We ran r²SCAN on a neutral Sb_In center (next to 4 Sb) in In₃Al₄As₄Sb₃ [P1] (42-atom cell, from the pure elements) and found that its E_form is 1.61 eV.
We ran HSE12 on Ag substituting for Ni in NiP2 [Pnnm] (12.5% Ag) and found that its near-Fermi-level density of states (DOS, window half-width ≈ 0.4 eV) is 0.182 states/eV per atom.